Simulation summary

| Compound | Space group | Functional | Result | lab value |
|---|---|---|---|---|
| SrPb2Se3 | P-3m1 | PET-MAD-S 1.6 (machine-learned potential) | Hill-averaged shear modulus G_H 26.42 GPa; isotropic Young's modulus in the Voigt–Reuss–Hill (VRH) scheme 66.89 GPa; elastic stiffness constant C11 80.79 GPa; elastic stiffness constant C12 26.25 GPa; elastic stiffness constant C13 36.23 GPa; elastic stiffness constant C33 69.41 GPa | - |
| TiZnBi | #139 | PET-OMat-S (machine-learned potential) | Hill-averaged shear modulus G_H 22.09 GPa; isotropic Young's modulus in the Voigt–Reuss–Hill (VRH) scheme 59.04 GPa; elastic stiffness constant C11 97.05 GPa; elastic stiffness constant C12 50.61 GPa; elastic stiffness constant C13 39.96 GPa; elastic stiffness constant C33 88.00 GPa | - |
| Cu2HgSnSeTe3 | #8 | MACE-MPA-0 (machine-learned potential) | Hill-averaged shear modulus G_H 15.57 GPa; isotropic Young's modulus in the Voigt–Reuss–Hill (VRH) scheme 41.61 GPa; polycrystalline Poisson's ratio ν (Hill average) 0.336; v_L (polycrystal) 3.161 km s⁻¹; speed of sound (shear waves, polycrystal) 1.570 km s⁻¹; Debye temperature derived from elastic moduli 169.1 K | - |
| CdHg2ZnTe4 | P-4m2 | Stillinger-Weber (force field) | Hill-averaged shear modulus G_H 16.76 GPa; isotropic Young's modulus in the Voigt–Reuss–Hill (VRH) scheme 44.72 GPa; elastic stiffness constant C11 72.29 GPa; elastic stiffness constant C12 28.29 GPa; elastic stiffness constant C13 35.34 GPa; elastic stiffness constant C33 61.37 GPa | - |
| NiWF6 | R-3 | MACE-MPA-0 (machine-learned potential) | Hill-averaged shear modulus G_H 18.04 GPa; isotropic Young's modulus in the Voigt–Reuss–Hill (VRH) scheme 44.17 GPa; elastic stiffness constant C11 42.19 GPa; elastic stiffness constant C12 4.78 GPa; elastic stiffness constant C13 25.16 GPa; elastic stiffness constant C33 74.89 GPa | - |
| GaAl3P2Sb2 | #115 | PET-OMat-S (machine-learned potential) | Hill-averaged shear modulus G_H 33.78 GPa; isotropic Young's modulus in the Voigt–Reuss–Hill (VRH) scheme 85.56 GPa; elastic stiffness constant C11 112.9 GPa; elastic stiffness constant C12 27.08 GPa; elastic stiffness constant C13 46.35 GPa; elastic stiffness constant C33 84.53 GPa | - |
| Na2Cd2F4BrCl | #107 | SevenNet-0 (machine-learned potential) | Hill-averaged shear modulus G_H 4.45 GPa; isotropic Young's modulus in the Voigt–Reuss–Hill (VRH) scheme 12.57 GPa; elastic stiffness constant C11 44.66 GPa; elastic stiffness constant C12 18.39 GPa; elastic stiffness constant C13 16.03 GPa; elastic stiffness constant C33 30.84 GPa | - |
| B4NP2As | R3m | GFN1-xTB (tight binding) | Hill-averaged shear modulus G_H 118.7 GPa; isotropic Young's modulus in the Voigt–Reuss–Hill (VRH) scheme 294.5 GPa; elastic stiffness constant C11 327.3 GPa; elastic stiffness constant C12 136.6 GPa; elastic stiffness constant C13 82.69 GPa; elastic stiffness constant C33 445.0 GPa | - |
| InGaSSe2 | #160 | PET-OMat-S+D3(BJ) (machine-learned potential) | Hill-averaged shear modulus G_H 17.75 GPa; isotropic Young's modulus in the Voigt–Reuss–Hill (VRH) scheme 44.92 GPa; elastic stiffness constant C11 91.38 GPa; elastic stiffness constant C12 31.80 GPa; elastic stiffness constant C13 13.23 GPa; elastic stiffness constant C33 32.45 GPa | - |
| LiZrIrGe | #216 | PET-MAD-S 1.6 (machine-learned potential) | Hill-averaged shear modulus G_H 54.44 GPa; isotropic Young's modulus in the Voigt–Reuss–Hill (VRH) scheme 145.5 GPa; elastic stiffness constant C11 187.4 GPa; elastic stiffness constant C12 128.7 GPa; elastic stiffness constant C44 82.28 GPa; polycrystalline Poisson's ratio ν (Hill average) 0.336 | - |
| La3YS6 | #156 | MACE-MPA-0 (machine-learned potential) | Hill-averaged shear modulus G_H 16.78 GPa; isotropic Young's modulus in the Voigt–Reuss–Hill (VRH) scheme 46.07 GPa; elastic stiffness constant C11 94.85 GPa; elastic stiffness constant C12 62.65 GPa; elastic stiffness constant C13 50.89 GPa; elastic stiffness constant C33 58.50 GPa | - |
| germanium(IV) oxide (GeO2) | #33 | PET-OMAD-S (machine-learned potential) | Hill-averaged shear modulus G_H 20.24 GPa; isotropic Young's modulus in the Voigt–Reuss–Hill (VRH) scheme 45.21 GPa; polycrystalline Poisson's ratio ν (Hill average) 0.117; v_L (polycrystal) 3.543 km s⁻¹; speed of sound (shear waves, polycrystal) 2.334 km s⁻¹; Debye temperature derived from elastic moduli 304.5 K | GeO2 (amorphous): shear modulus = 18 GPa, Poisson's ratio = 0.192, Debye temperature = 309 K (low-temperature limit); GeO2 (amorphous, vitreous): Young's modulus = 45 GPa (77 K); GeO2 (rutile, P42/mnm): longitudinal speed of sound = 8.56 km/s (298 K), transverse speed of sound = 4.85 km/s (polycrystal) |
| Nb5Pd | #65 | PET-OMat-S (machine-learned potential) | Hill-averaged shear modulus G_H 47.76 GPa; isotropic Young's modulus in the Voigt–Reuss–Hill (VRH) scheme 131.5 GPa; polycrystalline Poisson's ratio ν (Hill average) 0.377; v_L (polycrystal) 5.210 km s⁻¹; speed of sound (shear waves, polycrystal) 2.318 km s⁻¹; Debye temperature derived from elastic moduli 298.4 K | - |
| TaZr2CN2 | #107 | PET-OMAD-S (machine-learned potential) | Hill-averaged shear modulus G_H 140.1 GPa; isotropic Young's modulus in the Voigt–Reuss–Hill (VRH) scheme 355.2 GPa; elastic stiffness constant C11 420.5 GPa; elastic stiffness constant C12 235.8 GPa; elastic stiffness constant C13 111.5 GPa; elastic stiffness constant C33 533.0 GPa | - |
| Al3BN2P2 | #8 | PET-OMat-S (machine-learned potential) | Hill-averaged shear modulus G_H 73.54 GPa; isotropic Young's modulus in the Voigt–Reuss–Hill (VRH) scheme 186.0 GPa; polycrystalline Poisson's ratio ν (Hill average) 0.265; Vickers hardness (empirical model) 11.11 GPa; v_L (polycrystal) 9.005 km s⁻¹; speed of sound (shear waves, polycrystal) 5.094 km s⁻¹ | - |
| Y4ZrCu | #123 | SevenNet-l3i5 (machine-learned potential) | Hill-averaged shear modulus G_H 17.29 GPa; isotropic Young's modulus in the Voigt–Reuss–Hill (VRH) scheme 47.05 GPa; elastic stiffness constant C11 80.73 GPa; elastic stiffness constant C12 42.01 GPa; elastic stiffness constant C13 46.77 GPa; elastic stiffness constant C33 72.32 GPa | - |
| Mn4Al4SiGe3 | I4mm | SevenNet-l3i5 (machine-learned potential) | Hill-averaged shear modulus G_H 45.07 GPa; isotropic Young's modulus in the Voigt–Reuss–Hill (VRH) scheme 122.2 GPa; largest normal-mode wavenumber at the simulation cell's Brillouin-zone center 384.6 cm⁻¹; enthalpy of mixing ΔH_mix from the P4/nmm end members MnAlGe and MnAlSi 2.089 meV atom⁻¹; polycrystalline Poisson's ratio ν (Hill average) 0.356; v_L (polycrystal) 6.104 km s⁻¹ | - |
| Nb5W | #12 | PET-MAD-S 1.6 (machine-learned potential) | Hill-averaged shear modulus G_H 22.51 GPa; isotropic Young's modulus in the Voigt–Reuss–Hill (VRH) scheme 63.58 GPa; polycrystalline Poisson's ratio ν (Hill average) 0.412; v_L (polycrystal) 3.874 km s⁻¹; speed of sound (shear waves, polycrystal) 1.495 km s⁻¹; Debye temperature derived from elastic moduli 193.2 K | - |
| Ba2ZrPtO6 | #225 | DFT-PBEsol | Hill-averaged shear modulus G_H 93.51 GPa; isotropic Young's modulus in the Voigt–Reuss–Hill (VRH) scheme 238.5 GPa; elastic stiffness constant C11 350.5 GPa; elastic stiffness constant C12 89.87 GPa; elastic stiffness constant C44 74.70 GPa | - |
| NaAgYInI6 | #146 | PET-OMat-S (machine-learned potential) | Hill-averaged shear modulus G_H 3.94 GPa; isotropic Young's modulus in the Voigt–Reuss–Hill (VRH) scheme 10.84 GPa; elastic stiffness constant C11 20.70 GPa; elastic stiffness constant C12 12.17 GPa; elastic stiffness constant C13 11.16 GPa; elastic stiffness constant C33 20.01 GPa | - |
| NaLiZnSiSe4 | #7 | PET-OMat-S (machine-learned potential) | Hill-averaged shear modulus G_H 12.17 GPa; isotropic Young's modulus in the Voigt–Reuss–Hill (VRH) scheme 32.35 GPa; polycrystalline Poisson's ratio ν (Hill average) 0.329; v_L (polycrystal) 3.663 km s⁻¹; speed of sound (shear waves, polycrystal) 1.849 km s⁻¹; Debye temperature derived from elastic moduli 209.4 K | - |
| Hf2ZrPb3 | #65 | PET-OMat-S (machine-learned potential) | Hill-averaged shear modulus G_H 26.24 GPa; isotropic Young's modulus in the Voigt–Reuss–Hill (VRH) scheme 71.11 GPa; polycrystalline Poisson's ratio ν (Hill average) 0.355; v_L (polycrystal) 3.077 km s⁻¹; speed of sound (shear waves, polycrystal) 1.459 km s⁻¹; Debye temperature derived from elastic moduli 169.4 K | - |
| Pb2SiGe3 | #44 | SevenNet-l3i5 (machine-learned potential) | Hill-averaged shear modulus G_H 10.93 GPa; isotropic Young's modulus in the Voigt–Reuss–Hill (VRH) scheme 30.57 GPa; polycrystalline Poisson's ratio ν (Hill average) 0.399; v_L (polycrystal) 3.209 km s⁻¹; speed of sound (shear waves, polycrystal) 1.318 km s⁻¹; Debye temperature derived from elastic moduli 144.5 K | - |
| Li2ZnBr3Cl | #8 | DFT-PBEsol | Hill-averaged shear modulus G_H 6.30 GPa; isotropic Young's modulus in the Voigt–Reuss–Hill (VRH) scheme 16.59 GPa; largest normal-mode wavenumber at the simulation cell's Brillouin-zone center 355.0 cm⁻¹; enthalpy of mixing ΔH_mix from the P-42m end members Li2ZnBr4 and Li2ZnCl4 1.27 meV atom⁻¹; polycrystalline Poisson's ratio ν (Hill average) 0.316; v_L (polycrystal) 2.673 km s⁻¹ | - |